A random alloy of AgAl0.25Ga0.75Se2 (I-42d) was studied in HSE06 hybrid DFT, where its calculated band gap E_g equals 1.60 eV.
A random alloy of CdGe0.25Si0.75P2 (I-42d) was studied in HSE06 hybrid DFT, where its calculated band gap E_g equals 2.00 eV.
A random mixed crystal of Gd2Si0.875Ge0.125O5 (P21/c, no. 14) was studied in HSE06 hybrid DFT, where its calculated band gap E_g equals 6.35 eV.
A random mixed crystal of CdSi0.625Ge0.375P2 (I-42d, no. 122) was studied in HSE06 hybrid DFT, where its calculated band gap E_g equals 2.01 eV.